Calculations on the band of the rock of SiH2 bonded to I and O (mixed with the twist of SiH2 bonded to I and O; skeletal bend at SiH2 bonded to I and O; one mode per cell) at the reacting site after the step O-H* + SiH2I2 → O-SiH2I* + HI on low-cristobalite SiO2(101) (single-silanol coverage: 4.9 nm⁻²) (A_cell = 1.6 nm²) with rev-vdW-DF2 (remark: such values missed their lab check in r2SCAN+rVV10; the product may have lower forms) yield a harmonic wavenumber of 558 cm-1.

Calculations on the band of the symmetric As-Cl stretch of Cl bonded to As (one mode per cell) at the reacting site after the step AsCl3(g) → AsCl2* + Cl* (at the two atoms of one dimer (bare Si and bare Si)) on otherwise chlorine-saturated 2×1 silicon (001) surface (A_cell = 2.4 nm²) with r2SCAN+rVV10 (remark: the product may have lower forms) yield a harmonic wavenumber of 398 cm-1.

Calculations on the band of the bend of OH bonded to Hf (one mode per cell) at the reacting site before the step O-H* + SiMe3Cl → O-SiMe3* + HCl on HfO2(-111) (monoclinic, hydroxylated, terminal OH 2.3/nm², bridging OH 2.3/nm²) (A_cell = 1.3 nm²) with DFT-PBEsol (remark: such values missed their lab check in r2SCAN+rVV10) yield a harmonic wavenumber of 685 cm-1.

With HSE06 at r2SCAN's lattice, we obtain for a nearest-neighbor H_i–Ge_Si pair in beta-trisilicon tetranitride (charge -1, Cs symmetry, local vibrational mode: the highest of 2, mainly a stretch of N-H) a harmonic wavenumber of 3568 cm-1.